Simulation summary

Q: What does rev-vdW-DF2 give for SiH4 on Si-terminated tetragonal MoSi2(112) with 1.8 C6H6 nm⁻² preadsorbed (lateral cell area: 1.65 nm²)?
A: The Si–H bond length in the adsorbate is 1.49 Å.

Task: estimate the r²SCAN molecular dynamics result for the recoil ejection of Zn from the surface of unterminated wurtzite-phase ZnO(10-10) (Zn recoil at polar 50° from the outward normal, random open azimuth, Zn 0.34 Å below the topmost atom with 3 bonds to surface O atoms, 1.34 nm² slab cell, 0 K) (remark: not checked against measurements; may be off, as the trajectory didn't conserve energy well; it probably has to squeeze past another atom; from the kinematics of one elastic head-on hit from behind, so not a sputtering threshold).
Answer: minimum incident He ion energy to reach the recoil threshold 48.4 eV, minimum incident Ne ion energy to reach the recoil threshold 14.6 eV, minimum incident Ar ion energy to reach the recoil threshold 11.2 eV, minimum incident Kr ion energy to reach the recoil threshold 10.7 eV, minimum incident Xe ion energy to reach the recoil threshold 11.9 eV and threshold electron energy for knock-on ejection 252 keV

Task: estimate the r2SCAN result for a complex of As on a lattice site and Te on a lattice site in Si (global-minimum configuration found for each charge state).
Answer: charge-state +1 relaxation volume, Fermi level pinned to the valence band edge 15.7 Å^3, relaxation volume for q = +1, EF at the CBM 12.8 Å^3, gradient of formation energy against tensile biaxial strain, (001) plane, charge +1, p-type limit (EF at VBM) -120 meV/%, rate of change of the formation energy with uniaxial-stress tensile strain along [110], q = +1, Fermi energy at the valence band edge, lowest value over orientations -83 meV/% and maximum strain derivative of the defect formation energy over orientations, uniaxial tension along [110], charge state +1, Fermi level at the VBM -29 meV/%

Task: estimate the LDA result for ZrO2:S in the polar Pca21 orthorhombic phase, 3.12% anion-site substitution (homogeneous switching, Pca2_1 → Pbcm → Pca2_1 with O crossing the cation planes, stress-free Zr32O62S2 cell) (remark: the same calculation in r2SCAN+rVV10 missed its lab check; real films switch at far lower fields).
Answer: forward intrinsic coercive field (maximum-slope estimate from the switching path) 11.4 MV/cm and backward-switching intrinsic Ec, from the steepest gradient of the energy–polarization path 11.4 MV/cm

Task: estimate the r2SCAN result for GaN:Mg,Si (8.33 and 8.33 cat%, respectively), layered hexagonal structure with the layers fixed flat (lattice-matched in plane to wurtzite (0001), biaxially strained by 0%, one SQS supercell (Ga40Mg4Si4N48)) (remark: not checked against measurements).
Answer: cell parameter a 3.176 Å and lattice constant c 5.017 Å

Task: estimate the r2SCAN result for polar orthorhombic (Pca21) Hf0.5Zr0.5O2 with Sc on 3.12% of the cation sites and H on 1.56% of the anion sites (zero stress, single Zr16Hf15ScO63H SQS, single domain, axis 1 ∥ long axis, axis 3 ∥ P (fluorite reference)) (remark: not checked against measurements).
Answer: stress-form piezoelectric constant (e33) -1.28 C/m², stress-form piezoelectric constant (e31) -1.79 C/m², stress-form piezoelectric constant (e32) -1.62 C/m², stress-form piezoelectric constant (e15) -0.29 C/m² and stress-form piezoelectric constant (e24) 0.64 C/m²

Task: estimate the result of a collision-limit estimate on CCSD(T)//PBE0-D3(BJ) for the gas-phase reaction TiCpI3 → TiCpI2 + I (remark: not checked against measurements).
Answer: log10 of the upper limit to the high-pressure-limit rate constant (s⁻¹) at 200 °C -8.0, log10 of the upper limit to the high-pressure-limit rate constant (s⁻¹) at 300 °C -3.7 and log10 of the upper limit to the high-pressure-limit rate constant (s⁻¹) at 400 °C -0.6

Q: What does optB88-vdW//rev-vdW-DF2 give for SiH3Cl* dissociation into SiH2Cl* and H* on the Si-terminated (112) surface of tetragonal WSi2 with 16.9 preadsorbed F atoms per nm² (lateral cell area: 1.24 nm²) (remark: the same calculation in rev-vdW-DF2 missed its lab check on clean surfaces' barriers; the layer has a lower arrangement that the search missed; the barrier may be too high, as the path starts above the reactants' lowest state; the surface itself rearranges; the layer rearranges into a higher form than its reference, and a lower one may exist; may include a further rebuilding of the surface; the clean surface's value is doubtful)?
A: The difference in gas-referenced transition-state energy between the covered and clean surfaces (covered − clean) is 2.03 eV.

Task: estimate the DD-PBE0 on HSE06 geometries result for a vanadium substitutional on Ti in rutile TiO2 [P4_2/mnm] (charge -1, spin 1, about D2h symmetry, nucleus: O with 2 Ti at 1.89 to 1.92 Å and 1 V at 2.01 Å, 2.01 Å from the atom with the most spin, mean of 4 alike).
Answer: a_iso(¹⁷O) 3.12 MHz, anisotropic ¹⁷O hyperfine coupling constant b (A∥ = a + 2b) -1.05 MHz, CQ(¹⁷O) 1.45 MHz and spin density integrated over the atom's Voronoi cell 0.018 electrons

Q: What does harmonic transition-state theory on r²SCAN+rVV10//rev-vdW-DF2 give for the reaction HfCpCl* → HfCl* + (Cp)* on Si-terminated HfSi(210) (axes b < c < a) (remark: the same calculation in rev-vdW-DF2 missed its lab check on barriers; a much lower path may exist)?
A: The log10 of the forward rate constant in s⁻¹ at 200 °C is -10.7, the log10 of the forward rate constant in s⁻¹ at 300 °C is -6.4, the log10 of the forward rate constant in s⁻¹ at 400 °C is -3.4 and the 300 °C reverse rate constant per site at unit coverages, log10(k/s⁻¹) is 9.0.

Q: What does HSE06 on r²SCAN geometries give for a Zn atom (bonded to 4 O; 2.95 Å from the defect) at an O vacancy holding one H (charge +1; as H on metal; the missing O was bonded to 4 Zn; nearest metals Zn at 1.9 Å, Zn at 2.0 Å, Zn at 2.0 Å, Zn at 3.0 Å and Zn at 3.5 Å) in indium zinc oxide (amorphous, 1 In per 3 Zn) (remark: such values missed their lab check; a learned potential made the glass)?
A: The ⁶⁷Zn NMR quadrupolar coupling parameter C_Q is 31.2 MHz.

Q: What does HSE06-D3(BJ)//r²SCAN+rVV10 give for the reaction Al-N-H* + AlMe3 → Al-N-AlMe2* + CH4 (next cycle's ligand exchange; following N-H* + AlMe3 → N-AlMe2* + CH4 and then N-AlMe2* + NH3 → N-AlMe(NH2)* + CH4 and then N-AlMe(NH2)* + NH3 → N-Al(NH2)2* + CH4; the grafted Al is bonded to one N and two NH2 of the surface) on β-Si3N4(0001) with NH2 at 6.0 × 10¹⁴ cm⁻² and NH at 6.0 × 10¹⁴ cm⁻² (lateral cell size 1.50 nm²) (remark: other bonds change too)?
A: The computed thin-slab Eg at the TS including surface states is 4.46 eV, the computed E_LUMO − E_HOMO of the thin slab after the step (surface states counted, any volatile product removed) is 4.44 eV, the slab HOMO energy vs. vacuum after reaction (any gas-phase product removed) is -5.55 eV and the slab LUMO energy relative to vacuum after the reaction step (any gaseous product removed) is -1.12 eV.